Computed values

compound & symmetry & method & remark & net magnetic moment μ [μB/atom] \\
\hline
orthorhombic W$_{10}$Ta$_{5}$K$_{4}$N$_{20}$ & Amm2, no. 38 & r2SCAN+rVV10 & - & 0.0 \\
Bi2Te3 & Fd-3m & r2SCAN+rVV10 & - & 0.0 \\
monoclinic barium tungstate (BaWO$_{4}$) & P2$_{1}$/c, no. 14 & HSE06 & - & 0.0 \\
tetragonal Pt$_{6}$NiCoMn$_{8}$ & P4$_{2}$/mcm, no. 132 & r2SCAN & - & 0.3 \\
monoclinic Pd$_{35}$Hf$_{7}$Te$_{12}$ & C2/m, no. 12 & r2SCAN & - & 0.0 \\
rhombohedral TlKO$_{2}$ & R$\bar{3}$m, no. 166 & HSE06 & - & 0.0 \\
tetragonal AlCo$_{6}$Si & P4/mmm, no. 123 & r2SCAN & - & 1.1 \\
orthorhombic Pt$_{2}$RuSb$_{2}$As$_{2}$Te$_{2}$ & Pbca, no. 61 & r2SCAN+rVV10 & - & 0.0 \\
tetragonal Ni$_{4}$ZrAs$_{2}$ & P4$_{2}$/mnm, no. 136 & r2SCAN & the magnetic order is undecided & 0.1 \\
cubic SnZnRhLi & F$\bar{4}$3m, no. 216 & r2SCAN+rVV10 & - & 0.0 \\
orthorhombic AlZn$_{5}$Mg$_{2}$OF$_{15}$ & Pmm2, no. 25 & r2SCAN & - & 0.0 \\
monoclinic MoBiO$_{4}$Cl & P2$_{1}$/m, no. 11 & r2SCAN+D4 & - & 0.0 \\